Formula & Functional & Remark & Result & lab value \\
\hline
P-3m1 Ag2F(01-11) on Fm-3m TaN(100) & r²SCAN+rVV10 & - & work of separation 2.42 J/m²; shortest distance across 2.02 Å; contact potential 1.53 eV & - \\
Fm-3m Au(111) on P42/nmc HfO2(001) & r²SCAN+rVV10 with HSE06 band edges & this method failed a lab check: a barrier's change between two metals on one substrate & electron barrier 2.24 eV; hole barrier 4.06 eV & Au on HfO2: Schottky barrier for electrons = 3.7 eV (ALD film on (100) Si, internal photoemission) \\
KMgH3 (110) [Pm-3m] on top of CuGaSe2 (110) [I-42d] & r²SCAN+rVV10 with HSE06 band edges & - & valence offset (film less substrate) -2.17 eV; conduction offset (film less substrate) 0.0798 eV & - \\
Cmcm TiSi2(021) on P63/m PrBr3(10-10) & r²SCAN+rVV10 with HSE06 band edges & this method failed a lab check: a barrier's change between two metals on one substrate; 4f levels left out & electron barrier 0.993 eV; hole barrier 3.32 eV & - \\
Cmcm Sr2Ta2O7(010) on F-43m VFeSb(110) & r²SCAN+rVV10 & - & work of separation 1.04 J/m²; shortest distance across 1.95 Å; interface dipole -0.990 eV & - \\
Au (110) [Fm-3m]/BaTiO3 (11-20) [R3m] & r²SCAN+rVV10 with HSE06 band edges & this method failed a lab check: a barrier's change between two metals on one substrate & electron barrier 0.807 eV; hole barrier 2.86 eV & - \\
Na2S (110) [Fm-3m] covered by KAs (001) [P212121], coincidence cell 2 & r²SCAN+rVV10 & - & work of separation 0.399 J/m²; shortest distance across 2.99 Å; interface dipole -0.681 eV & - \\
RbBr (100) [Fm-3m] covered by Ca3SnO (100) [Pm-3m] & r²SCAN+rVV10 & - & work of separation 0.362 J/m²; shortest distance across 2.87 Å; interface dipole 0.849 eV & - \\